Within DFT-HSE06, AuPd3 [Cmmm] (at 3 GPa) is found to have a computed E_gap of 0.00 eV.

tetragonal Sr₂RhCoSi₂ [P4̄m2] (biaxial ε∥ = +2.4%, (001) plane) was studied in PBEsol+DMFT, where its computed E_gap equals 0.00 eV.

Within LDA (VWN), rhombohedral SnBiSe₃ [R3̄] is found to have a computed E_gap of 0.00 eV.

AsCl3 [R-3] (at 6 GPa) was studied in DSH, where its computed E_gap equals 4.95 eV.

trigonal Zr₂Nb₃CrN₆ [P3m1] (magnetic moments reversed on every other (0001) plane) was studied in DFT-PBEsol, where its computed E_gap equals 0.00 eV.

tetragonal Mn₂AlInN [P4/mmm] was studied in DFT-PBEsol, where its computed E_gap equals 0.00 eV.

monoclinic InGaAl₃O₈ [Cm] was studied in DFT-PBEsol, where its computed E_gap equals 0.00 eV.

Mg2Cd3Se4Te [Imm2] was studied in mBEEF, where its computed E_gap equals 1.55 eV.